{"compound": "Ti3ZrO8", "space_group": "#21", "system": "point defect Ta(Ti) (site 1 of 2), 1 out of 9", "method": "DFT (PBEsol)", "substitution energy [eV]": 0.82}
{"compound": "AlWNbC", "space_group": "#186", "system": "point defect Pb(Al), 1 out of 8", "method": "DFT (PBEsol)", "density of states within about 0.4 eV of the Fermi level [states/eV per atom]": 0.491}
{"compound": "NbTa2HfN4", "space_group": "#187", "system": "point defect Ti(Hf), 1 out of 4", "method": "DFT (PBEsol)", "density of states within about 0.4 eV of the Fermi level [states/eV per atom]": 0.255}
{"compound": "HfV2C3", "space_group": "Immm", "method": "DFT (PBE)", "density of states within about 0.4 eV of the Fermi level [states/eV per atom]": 0.472}